DFT results

Compound  System  Theory  Remark  Result
dried amorphous SiO2, with strained, exposed Si and 1.4 free OH per nm²  F atom (bonded to Si of the surface) of reacted WF6 (split into F5W (on O) and F (on Si)), coverage 0.69 per nm²  r2SCAN on r2SCAN+rVV10 geometries  one small patch, and a learned potential made the glass; the surface is metastable, as it has a lower form; other products may be lower  ground-state Bader charge of F -0.83 e; Bader charge on core-ionised F, counting the hole's positive charge 0.01 e; Bader electron gain ΔN of the adsorbate in response to core ionization (overestimates the transferred charge) 0.14
clean α-Al2O3(0001)  F atom (bonded to Xe, and to Al of the surface) of intact adsorbed XeF2, adsorbate coverage of 0.73 per nm²  r2SCAN on r2SCAN+rVV10 geometries  at best metastable, as a reacted form is lower  ground-state Bader charge of F -0.75 e
fluorinated (-111) surface of monoclinic HfO2 with 18.3 F atoms per nm²  surface F atom (bonded to 2 Hf; 3.0 Å below the adsorbate-free surface's top heavy atom) beside intact adsorbed acetylacetone (enol), adsorbate coverage of 0.76 per nm²  r2SCAN on r2SCAN+rVV10 geometries  the surface is metastable, as it has a lower form; a bond of the surface opens  ground-state Bader charge of F -0.76 e; Bader charge on core-ionised F, counting the hole's positive charge -0.03 e